First-principles data

## BaBi2O6 (space group P-31m)
SevenNet-0+D3(BJ) (machine-learned potential) results
cell volume per atom: 17.6 Å^3/atom

## ordered Ba0.75Ca0.25O (space group Pm-3m)
PBEsol results
cell volume per atom: 19.2 Å^3/atom

## BaGeOsO6 (space group P312)
MACE-MPA-0 (machine-learned potential) results
cell volume per atom: 15.2 Å^3/atom

## Ru2IrNiAl4 (space group Pmm2)
PBEsol results
cell volume per atom: 12.9 Å^3/atom

## Ag2SnSTe2 (space group Cmc21)
HSE06 results
cell volume per atom: 30.4 Å^3/atom

## Nb2VC2 (space group C2/m)
r2SCAN+D3(BJ)-ATM+SOC results
cell volume per atom: 12.1 Å^3/atom

## Na5CuAs2 (space group C2/m)
r²SCAN results
cell volume per atom: 22.3 Å^3/atom

## AlInB4N2Sb4 (space group Cm)
r²SCAN results
cell volume per atom: 16.7 Å^3/atom